Computed values

LiZn3Ti2V2N8 in P-4; DFT (r2SCAN) (remark: the magnetic order is undecided); largest atomic moment 0.23 μB; magnetisation 0.05 T; size of the spin polarisation at Fermi level 68 %
BiMnO(BO3) in Pnma; r2SCAN+U; largest atomic moment 4.14 μB; magnetisation 0.00 T; lead of parallel spins over the best other order -23 meV per magnetic atom
MnFeIn2O6 in Pnma; r2SCAN+U+rVV10; largest atomic moment 3.81 μB; magnetisation 0.00 T; lead of parallel spins over the best other order -169 meV per magnetic atom
NaLaAlMoO6 in P4/nmm; hybrid DFT (HSE06); largest atomic moment 0.44 μB; magnetisation 0.00 T; lead of parallel spins over the best other order -20 meV per magnetic atom
double perovskite Ca2ScOsO6; DFT (r2SCAN); largest atomic moment 1.35 μB; magnetisation 0.00 T; lead of parallel spins over the best other order -50 meV per magnetic atom
Y3Ni6N in C2/m; DFT (r2SCAN) (remark: the magnetic order is undecided); largest atomic moment 0.51 μB; magnetisation 0.15 T; size of the spin polarisation at Fermi level 38 %; lead of parallel spins over the best other order 0.0 meV per magnetic atom
NiTi2V2N3 in P3; DFT (r2SCAN); largest atomic moment 1.02 μB; magnetisation 0.04 T; size of the spin polarisation at Fermi level 5 %
FePtInO5 in R3m; r2SCAN+U; largest atomic moment 3.72 μB; magnetisation 0.00 T; lead of parallel spins over the best other order -187 meV per magnetic atom
Mn2Co in Imma; DFT (r2SCAN); largest atomic moment 3.42 μB; magnetisation 1.53 T; size of the spin polarisation at Fermi level 32 %; lead of parallel spins over the best other order -160 meV per magnetic atom
FeCoB in P4/mbm; DFT (r2SCAN); largest atomic moment 2.47 μB; magnetisation 1.64 T; size of the spin polarisation at Fermi level 70 %; lead of parallel spins over the best other order 117 meV per magnetic atom
V4CrRh in P-4m2; DFT (r2SCAN); largest atomic moment 1.69 μB; magnetisation 0.00 T; size of the spin polarisation at Fermi level 0.00 %; lead of parallel spins over the best other order -58 meV per magnetic atom
KSbO3-type La3Ir3O11; DFT (r2SCAN) (remark: the magnetic order is undecided); largest atomic moment 0.44 μB; magnetisation 0.03 T; size of the spin polarisation at Fermi level 41 %; lead of parallel spins over the best other order -12 meV per magnetic atom